First-principles data

Sr3CaZn2, thin film exposing the (110) face, around 8 angstroms thick, outermost calcium swapped out for barium
functional: r²SCAN
density of states N(E) averaged over approximately E_F ± 0.2 eV: 1.024 states/eV per atom

PbSnS3 (Pnma), (010) surface, 7.8 Å film
functional: optPBE-vdW
E_vac − E_VBM: 6.2 eV

tolovkite (IrSbS) (P213)
functional: HSE06
ΔH_f: -0.7 eV per atom

TaPd2 (No. 71), (010) surface plane, d_slab = 7.7 Å
functional: r²SCAN+SOC
work function: 4.5 eV

pseudolyonsite (Cu3V2O8)
functional: PBE0-1/3
remark: not the ground state
calculated gap between the highest occupied and lowest unoccupied levels: 4.538 eV
maximum local spin moment: 0.783 Bohr magnetons

V8AlGe2 (C2/m), (001) surface, 5.6 Å film
functional: HSE06
calculated band-gap energy: 0.0 eV

CrMn2C (No. 63), neutral O interstitial, 24-atom cell, chemical potentials of the pure elements
functional: PBEsol
defect formation energy: -0.1 eV

VPd2Zn (No. 123), (110) surface plane, d_slab = 3.9 Å
functional: PBEsol
work function: 4.6 eV

mullite-type Bi2Al4O9, Cr incorporated on the Al sublattice (4-fold site), 1 of 8 replaced
functional: SOGGA
total spin magnetic moment of the cell: 2.999 Bohr magnetons
maximum local spin moment: 2.590 Bohr magnetons

CuMoO4-III (No. 2), Se incorporated on the Cu sublattice, 1 of 4 replaced
functional: GAM
remark: not the ground state
total spin magnetic moment of the cell: 0.999 Bohr magnetons
maximum local spin moment: 0.361 Bohr magnetons

Zr2TaRh (No. 123), (110) surface plane, d_slab = 4.6 Å
functional: HSE06
calculated band-gap energy: 0.0 eV

Rb2LiLuCl6 (No. 225), neutral Li vacancy defect, periodic cell with 40 atoms
functional: RS-DDH
calculated widest band gap in the vicinity of the Fermi level: 7.053 eV
maximum local spin moment: 0.145 Bohr magnetons

Pd2Cu (No. 139), (001) surface plane, d_slab = 11.0 Å
functional: HISS
remark: doubtful: it includes the strain energy of another functional's geometry
specific surface energy: 1.5 J m⁻²

HfWSi (No. 62), neutral W vacancy defect, 24-atom cell, chemical potentials of the pure elements
functional: rev-vdW-DF2
remark: doubtful: it includes the strain energy of another functional's geometry
defect formation energy: 2.1 eV

LaZnGe2 (No. 63)
functional: PBEsol
incompressibility: 79 GPa

stannite Cu2ZnSnSe4
functional: r²SCAN+D3(BJ)-ATM
calculated gap between the highest occupied and lowest unoccupied levels: 0.000 eV